{"formula": "Ti9Al3CN2", "sg": "P-3m1", "xc": "DFT (LDA)", "remark": "doubtful: it includes the strain energy of another functional's geometry", "energy of mixing from Ti3AlN and Ti3AlC in the Pm-3m structure [meV/atom]": -1.152}